Calculated properties

| Formula | Space group | System | Functional | Remark | E$_{surf}$ [J/m²] |
|---|---|---|---|---|---|
| Fe6CoGe | R3m | (0001) surface | r²SCAN | - | 2.08 |
| Sn$_{3}$CuZr$_{5}$ | P6$_{3}$/mcm, no. 193 | (0001) surface | r²SCAN | - | 1.59 |
| orthorhombic Sr$_{2}$Ge | Pnma, no. 62 | (001) surface | r²SCAN | - | 0.57 |
| Fe$_{6}$Ge$_{5}$ | C2/m, no. 12 | (111) surface | r²SCAN | - | 1.12 |
| Ga$_{4}$Au$_{3}$Sr | P4/mmm, no. 123 | (112) surface | r²SCAN | - | 0.80 |
| Ni5In | P6/mmm | (11-21) surface | r²SCAN | - | 1.75 |
| KNaSO4 | P3m1 | (0001) surface | r²SCAN | - | 0.41 |
| PtFe$_{4}$ | I4/mmm, no. 139 | (107) surface | r²SCAN | - | 2.33 |
| magnesiochromite (Cr$_{2}$MgO$_{4}$) | - | (311) surface | GGA-PBEsol | - | 1.78 |
| CaNi4In6 | I-42m | (110) surface, no spin | r²SCAN | - | 1.10 |
| FeSi$_{2}$ | Cmce, no. 64 | (101) surface, non-spin-polarized | r²SCAN | - | 1.95 |
| Cu2MnGeTe4 | I-42m | (112) surface | r²SCAN | may be polar | 0.37 |